Computed values

[DFT (PBEsol)] NbZrTi2O8 (space group Imm2) (remark: doubtful: it includes the strain energy of another functional's geometry): enthalpy of formation = -3.04 eV atom⁻¹
[MACE-MPA-0 (machine-learned potential)] Zn4TeSe3 (space group P-43m): enthalpy of formation = -0.64 eV atom⁻¹
[DFT-LDA] ScP2S4Br (space group P4/mmm) (remark: doubtful: it includes the strain energy of another functional's geometry): enthalpy of formation = -0.64 eV atom⁻¹
[DFT (r2SCAN)] SrNbO3 (space group Imma) (remark: doubtful: it includes the strain energy of another functional's geometry): enthalpy of formation = -3.02 eV atom⁻¹
[DFT (PBEsol)] TiWCN (space group R3m): enthalpy of formation = -0.80 eV atom⁻¹
[DFT (PBE)] WRe2 (space group Fmmm) (remark: doubtful: it includes the strain energy of another functional's geometry): enthalpy of formation = 0.20 eV atom⁻¹
[PBE+D3] Ba2HgGa2O6 (space group R-3m) (remark: doubtful: it includes the strain energy of another functional's geometry): enthalpy of formation = -1.73 eV atom⁻¹
[DFT-LDA] NiGa2Te4 (space group P-42m) (remark: doubtful: it includes the strain energy of another functional's geometry): enthalpy of formation = -0.14 eV atom⁻¹
[MACE-MPA-0 (machine-learned potential)] TlBiGe2N4 (space group I-4) (remark: doubtful: it relaxed to a cell whose proportions differ from the given one's by over 8%): enthalpy of formation = 0.31 eV atom⁻¹
[DFT (PBEsol)] Cd5S2Se2Te (space group I-4m2): enthalpy of formation = -0.55 eV atom⁻¹
[r²SCAN+D3(BJ)] In7AlAs6Sb2 (space group Pm) (remark: doubtful: it includes the strain energy of another functional's geometry): enthalpy of formation = -0.33 eV atom⁻¹
[rev-vdW-DF2] Ge2SSe (space group Pmn21): enthalpy of formation = -0.31 eV atom⁻¹